Calculated properties

- Nb₆Mg₃O₁₁(0001) surface in P3̄m1: DFT (PBEsol) (remark: may be polar) surface energy σ 1.50 J/m²
- cubic antiperovskite SnSr₃O(100) surface: r2SCAN meta-GGA surface energy σ 0.86 J/m²
- Nb₂Ta₃Ge₄(111̄) surface in P2₁/c: r2SCAN meta-GGA surface energy σ 1.56 J/m²
- HgCd4S5 in R3m, (11-23) surface: r2SCAN+rVV10 surface energy σ 0.61 J/m²
- InSbSe in R-3m, (0001) surface: r2SCAN+rVV10 (remark: perhaps lowered by a distortion) surface energy σ 0.17 J/m²
- Hg2BeTe3 in Cmc21, (110) surface: r2SCAN meta-GGA surface energy σ 0.17 J/m²
- V6MnSi in Pm-3, (100) surface: r2SCAN meta-GGA surface energy σ 2.57 J/m²
- ZrMgN₂(100) surface in I4₁/amd: r2SCAN meta-GGA surface energy σ 1.31 J/m²